## tetragonal CaPdZnGa2 (I-4m2), at 2.5 GPa
r2SCAN results
density of states within about 0.2 eV of the Fermi level: 0.431 states/eV per atom